Calculated properties

Compound & Symmetry & Case & Theory & Remark & Result \\
\hline
orthorhombic MgVO$_{3}$ & Cmcm, #63 & +2.4% isotropic strain within the (100) plane & vdW-DF2 & - & maximum local spin moment 0.975 μB \\
tetragonal FeCdGe$_{2}$As$_{4}$ & I$\bar{4}$, #82 & - & r²SCAN & - & E$_{form}$ -0.04 eV atom⁻¹ \\
trigonal MgHg$_{4}$S$_{5}$ & P3m1, #156 & 20% unlike-species pairs, P3m1 ordering & r²SCAN & doubtful: two programs disagree under PBEsol & E$_{form}$ -0.48 eV atom⁻¹ \\
trigonal In$_{5}$Ga$_{2}$ScN$_{8}$ & P3m1, #156 & - & AK13 & - & hole eff. mass (directional harmonic avg.) 0.560 m_e \\